Simulation summary

| Formula | Case | Method | Adsorption energy of whole H2S by a learned potential, which relaxed the structures [eV] |
|---|---|---|---|
| chalcopyrite magnesium germanium arsenide | (110) surface | PET-MAD | -0.98 |